Crystal	Symmetry	Case	Functional	Result
1T-SnSe$_2$	-	-	rVV10	calculated energy gap between occupied and unoccupied states 0.173 eV
AgAuS2	P21/c	-	DFT-PBEsol	calculated energy gap between occupied and unoccupied states 0.019 eV
NaCl-type SnSe	-	lutetium substituting for tin, on 1 of 16 sublattice sites	WC	calculated energy gap between occupied and unoccupied states 0.000 eV
PdZrSi	Pnma	yttrium substituting for zirconium, on 1 of 8 sublattice sites	DFT (r2SCAN)	calculated energy gap between occupied and unoccupied states 0.000 eV
MgScAg2F7	Imm2	O substituting for F (site 1 of 6), 1 in 28	DFT (r2SCAN)	calculated energy gap between occupied and unoccupied states 0.743 eV
AuRbTe	P6$_3$/mmc	barium substituting for rubidium, on 1 of 8 sublattice sites	DFT (r2SCAN)	calculated energy gap between occupied and unoccupied states 0.000 eV
GaBaNaF$_6$	P312	neutral fluorine self-interstitial, simulation box of 27 atoms	RS-DDH	calculated energy gap between occupied and unoccupied states 7.330 eV; total spin moment per cell 1 Bohr magnetons; largest local spin magnetic moment μ$_{spin}$ 0.708 Bohr magnetons
Li$_3$SbNi$_2$O$_6$	C2/m	neutral lithium self-interstitial, simulation box of 36 atoms	r2SCAN0	calculated energy gap between occupied and unoccupied states 1.800 eV; total spin moment per cell 11 Bohr magnetons; largest local spin magnetic moment μ$_{spin}$ 1.768 Bohr magnetons
Ga$_2$In$_2$SeTe$_3$	P3m1	neutral tellurium vacancy (site 1 of 3), simulation box of 32 atoms	DFT (LDA)	calculated energy gap between occupied and unoccupied states 0.000 eV
Zr2Pd2InSb	I-42d	Ir substituting for Pd, 1 in 8	hybrid DFT (HSE06)	calculated energy gap between occupied and unoccupied states 0.000 eV
pyrite-type PdN$_2$	-	neutral nitrogen vacancy, simulation box of 48 atoms	hybrid DFT (HSE06)	calculated energy gap between occupied and unoccupied states 0.000 eV